Calculated properties

compound, symmetry, case, theory, "nearest-neighbour distance dNN of V (neighbour: O), charge 0 [Å]", off-center displacement of V (charge state 0) [Å], "nearest-neighbour distance dNN of V (neighbour: O), charge -1 [Å]", off-center displacement of V (charge state -1) [Å]
anatase titanium dioxide, I41/amd, vanadium incorporated on the Ti sublattice, r²SCAN, 1.91, 0.01, 1.92, 0.05